Computed values

Task: estimate the MEAM (force field) result for MnFeNi<sub>6</sub> intermetallic in P4/mmm, no. 123 (+1% uniaxial strain along [001]).
Answer: volume 11.3 Å³ per atom

Q: What does PET-OMat-S (machine-learned potential) give for antiperovskite Ti<sub>3</sub>TlC?
A: The formation energy is -0.47 eV per atom.